First-principles data

ωB97M-V//r2SCAN+rVV10 gives H2S on hydroxyl-covered monoclinic HfO2 (-111) with μ1-OH, bridging OH and H2O densities of 2.3, 2.3 and 2.3 nm⁻², respectively (coverage 0.76 per nm², reacted: split into SH (on Hf) and H (on O), 1 S-H bond opened) (remark: not checked against measurements; other products may be lower) a reactive adsorption energy from the gas (negative if exothermic) of -0.76 eV.
DFT-r2SCAN predicts that an O atom (bonded to 2 Ga and 2 Zn at 1.99 to 2.19 Å) in InGaZnO4 (amorphous, quench rate = 270 K/ps) (quenched sample no. 6, free of defects) (remark: such values missed their lab check; a learned potential made the glass) has a ¹⁷O QCC (C_Q) of 2.38 MHz and a quadrupole asymmetry parameter η of 0.89.
r2SCAN-D4//ωB97X-D3(BJ) predicts that the gas-phase dissociative ionization e⁻ + ZnEt(NEtMe) → ZnEt + NEtMe⁺ (rearranged) + 2 e⁻ (remark: not checked against measurements) has an Eth (thermochemical, 0 K) of 8.11 eV.
r2SCAN+rVV10//rev-vdW-DF2 gives the reaction NH* + O* → OH* + N* on Si-terminated ZrSi2(021) (axes c < a < b) (remark: the same calculation in rev-vdW-DF2 missed its lab check) an ETS − EIS, with the reactants adsorbed separately as the initial state of 1.19 eV.
RPBE on r2SCAN geometries predicts that Ti migration by the vacancy mechanism in RuAl (Pm-3m) (on Al's site, paired with a vacancy of Al) (remark: the same calculation in r2SCAN missed its lab check; the vacancy wasn't relaxed in its final electronic state) has a diffusion activation energy at constant vacancy concentration of 3.12 eV.
HISS predicts that an In–vacancy defect pair (InGa–VN) in wurtzite gallium nitride (No. 186) (N↑ − N↓ equivalent to 1 μB at q = +2 and 0 μB at q = +1) has a configuration-coordinate difference ΔQ between the q = +2 and q = +1 equilibrium geometries of 3.53 amu^½ Å and a max. atomic displacement, +2/+1 of 0.21 Å.
rev-vdW-DF2 gives Cr on W's site beside O on Se's site in free-standing monolayer 2H-WSe2 (remark: such values missed their lab check) a (1-/2-) level relative to the valence band maximum of 2.44 eV, a (1-/2-) level's depth below the conduction band minimum of -0.84 eV and an ε(-1/-2) − E_vac of -2.87 eV.
DFT-HSE06 gives an O vacancy (charge +1; the missing O was bonded to 1 In, 1 Ga and 1 Zn; nearest metals Ga at 1.9 Å, Zn at 2.0 Å, In at 2.9 Å, Ga at 3.1 Å and Ga at 3.2 Å) in amorphous In-Ga-Zn oxide (In:Ga:Zn = 1:2:1) (remark: not checked against measurements; a learned potential made the glass) an Eq − ½(E_(q−1) + E_(q+1)) (> 0: charge state q never stable) of 0.60 eV.